Compound, Functional, Remark, Result
4H SiC(10-10)/orthorhombic RuP2(001) heterojunction, r2SCAN+rVV10 with HSE06 band edges, -, valence band offset E_v(SiC) − E_v(RuP2) -0.910 eV; conduction band offset E_c(SiC) − E_c(RuP2) 1.19 eV
vertical WS2/WSe2 heterostructure of monolayers, r2SCAN+rVV10 with HSE06 band edges, this method failed a lab check: barrier for holes, valence band offset E_v(WSe2) − E_v(WS2) 0.603 eV
"junction between KNb0.75Ta0.25O3 and BaTiO3, (001) orientation, at the in-plane lattice constant of Ba0.5Pb0.5Hf0.25Sn0.75O3", a dielectric-dependent hybrid with spin–orbit coupling, -, valence band offset E_v(KNb0.75Ta0.25O3) − E_v(BaTiO3) -0.0646 eV; theoretical band gap of KNb0.75Ta0.25O3 2.79 eV; theoretical band gap of BaTiO3 3.00 eV
"junction between Ga0.875In0.125As and In0.625Al0.125Ga0.25As0.375P0.625, (001) orientation, at the in-plane lattice constant of In0.125Al0.875As", HSE06 with spin–orbit coupling, -, conduction band offset E_c(In0.625Al0.125Ga0.25As0.375P0.625) − E_c(Ga0.875In0.125As) 0.138 eV; valence band offset E_v(Ga0.875In0.125As) − E_v(In0.625Al0.125Ga0.25As0.375P0.625) 0.275 eV; theoretical band gap of Ga0.875In0.125As 1.02 eV; theoretical band gap of In0.625Al0.125Ga0.25As0.375P0.625 1.44 eV
amorphous SiO2/HfO2 with an oxide layer of 75% Al and 25% Li, r2SCAN meta-GGA, a learned potential made the glass, change in threshold voltage -0.305 V; change in thickness on adding the layer 1.71 Å; per-cation energy referenced to the corresponding crystalline oxide 0.086 eV
ML GeSe on an Al(111) electrode, r2SCAN+rVV10 with HSE06 band edges, "this method failed a lab check: a barrier's change between two contacts, against spectra", Schottky barrier to the conduction band 0.806 eV; Schottky barrier to the valence band 1.06 eV
TiO2(101) [I41/amd] with an orthorhombic BaGeO3(001) overlayer, r2SCAN+rVV10, -, work of separation per unit area 0.804 J/m²; smallest cross-interface atomic separation 1.93 Å; interface dipole Δ -1.84 eV
Imm2 Cu2GeTe3(101) on I41/amd GdVO4(100), r2SCAN+rVV10, -, smallest cross-interface atomic separation 1.98 Å; interface dipole Δ -0.101 eV
LaOCl on ZrS3, r2SCAN+rVV10, -, interfacial binding energy (E_b) 12.6 meV/Å^2; interlayer distance 3.33 Å; interface dipole Δ -0.0254 eV
Ni(111) on ZnGa2O4(001) (spinel structure), r2SCAN+rVV10 with HSE06 band edges, -, Schottky barrier to the conduction band 1.17 eV
rhombohedral CuInO2(01-12)/rhombohedral CuRhO2(10-14) heterojunction, r2SCAN+rVV10 with HSE06 band edges, -, valence band offset E_v(CuInO2) − E_v(CuRhO2) 0.181 eV; conduction band offset E_c(CuInO2) − E_c(CuRhO2) -0.423 eV
rhombohedral RbHoSe2(0001) with a hexagonal Ta2AlC(0001) overlayer, r2SCAN+rVV10, this method failed a lab check: work of separation, work of separation per unit area 0.388 J/m²
Tc electrode on amorphous Al2O3, r2SCAN with HSE06 band edges, a learned potential made the glass; doubtful, Schottky barrier to the valence band 4.20 eV
amorphous Si0.7Sn0.3O2 on 4H-SiC, r2SCAN meta-GGA, a learned potential made the glass, volumetric mass density of the gate dielectric 3.02 g cm⁻³; optical dielectric constant of the insulator 2.38
orthorhombic Cu3Al(001) with a tetragonal NbIr(110) overlayer, r2SCAN+rVV10, -, work of separation per unit area 3.91 J/m²; smallest cross-interface atomic separation 2.39 Å; CPD -0.00564 eV
rhombohedral RbErO2(0001) with a cubic YPd3(111) overlayer, r2SCAN+rVV10, -, smallest cross-interface atomic separation 3.60 Å; interface dipole Δ 2.67 eV